With r2SCAN, we obtain for the rough fcc Cu(100) surface with 0.75 monolayer of self-adatoms randomly distributed over lattice sites (mean of 2 samples, 102 Å² surface cell) (remark: not checked against measurements) a fraction of reflected electrons that keep their in-plane wavevector of 0.55 and a fraction of electrons reflected into another band of 0.00. With r2SCAN, we obtain for Si3N4-capped bcc Mo(110), thin cap generated by melt-quench (layer of 50 atoms per nm², mean of 2 samples, 112 Å² surface cell) (remark: not checked against measurements; a learned potential made the layer) a fraction of reflected electrons that keep their in-plane wavevector of 0.31 and a fraction of electrons reflected into another band of 0.43. Calculations on bcc Mo(211) with one adsorbed Mo atom per cell (146 Å² surface cell) with r2SCAN (remark: not checked against measurements) yield a fraction of reflected electrons that keep their in-plane wavevector of 0.63 and a fraction of electrons reflected into another band of 0.32. With r2SCAN, we obtain for Si-terminated fluorite CoSi2(111) roughened by a compact island of about half a monolayer of its own atoms (cut with its top layer 0.77 Å above the next (Co) layer, 147 Å² surface cell) (remark: not checked against measurements) a fraction of reflected electrons that keep their in-plane wavevector of 0.37 and a fraction of electrons reflected into another band of 0.60. With r2SCAN, we obtain for hexagonal close-packed ruthenium (10-10) with 7.6 × 10¹⁸ hydrogen atoms per m², deposited randomly and annealed (mean of 2 samples, cut with its top layer 0.78 Å above the next, 92 Å² surface cell) (remark: not checked against measurements; the samples are probably one ordered structure) a fraction of reflected electrons that keep their in-plane wavevector of 0.81 and a fraction of electrons reflected into another band of 0.58. With r2SCAN, we obtain for bcc W(100) with a flat, clean surface (161 Å² surface cell) (remark: not checked against measurements; the bare face reconstructs in this cell) a fraction of reflected electrons that keep their in-plane wavevector of 0.94 and a fraction of electrons reflected into another band of 0.28. With r2SCAN, we obtain for bcc Mo(100) under a graphene monolayer (159 Å² surface cell) (remark: not checked against measurements; the bare face reconstructs in this cell) a fraction of reflected electrons that keep their in-plane wavevector of 0.74 and a fraction of electrons reflected into another band of 0.37. Calculations on L12 Al3Li(111) roughened by 0.5 monolayer of its own atoms on random lattice sites (mean of 2 samples, 111 Å² surface cell) with r2SCAN (remark: not checked against measurements) yield a fraction of reflected electrons that keep their in-plane wavevector of 0.45 and a fraction of electrons reflected into another band of 0.50. With r2SCAN, we obtain for the aluminum-terminated CsCl-type RuAl(100) surface after adsorption of one oxygen atom per cell (142 Å² surface cell) (remark: not checked against measurements; a wider cell would probably scatter more) a fraction of reflected electrons that keep their in-plane wavevector of 0.79 and a fraction of electrons reflected into another band of 0.12. With r2SCAN, we obtain for CsCl-type RhAl(110) roughened by a half-monolayer strip of its own atoms between two straight steps (steps about 12.6 Å apart, 75 Å² surface cell) (remark: not checked against measurements) a fraction of reflected electrons that keep their in-plane wavevector of 0.63 and a fraction of electrons reflected into another band of 0.13. With r2SCAN, we obtain for face-centred cubic iridium (100) with a thin melt-quenched SiOCH cap layer (layer of 47 atoms per nm², mean of 2 samples, 118 Å² surface cell) (remark: not checked against measurements; a learned potential made the layer) a fraction of reflected electrons that keep their in-plane wavevector of 0.58 and a fraction of electrons reflected into another band of 0.32. Calculations on D022 Al3Ti(112) with one adsorbed F atom per cell (110 Å² surface cell) with r2SCAN (remark: not checked against measurements) yield a fraction of reflected electrons that keep their in-plane wavevector of 0.68 and a fraction of electrons reflected into another band of 0.31. With r2SCAN, we obtain for P-3m1 Pt2Al3(01-12) with one adsorbed O atom per cell (151 Å² surface cell) (remark: not checked against measurements) a fraction of reflected electrons that keep their in-plane wavevector of 0.87 and a fraction of electrons reflected into another band of 0.46. Calculations on Pd/Si-terminated Fe2P-type Pd2Si(0001) with one adsorbed F atom per cell (cut with its top layer 1.75 Å above the next (Pd/Si) layer, termination variant 1, 145 Å² surface cell) with r2SCAN (remark: not checked against measurements) yield a fraction of reflected electrons that keep their in-plane wavevector of 0.88 and a fraction of electrons reflected into another band of 0.20. Calculations on L12 Al3Li(111) under a thin melt-quenched SiO2 layer (layer of 38 atoms per nm², mean of 2 samples, 111 Å² surface cell) with r2SCAN (remark: not checked against measurements; a learned potential made the layer) yield a fraction of reflected electrons that keep their in-plane wavevector of 0.36 and a fraction of electrons reflected into another band of 0.51. With r2SCAN, we obtain for the aluminum-terminated CsCl-type NiAl(100) surface after adsorption of one carbon atom per cell (131 Å² surface cell) (remark: not checked against measurements) a fraction of reflected electrons that keep their in-plane wavevector of 0.64 and a fraction of electrons reflected into another band of 0.06.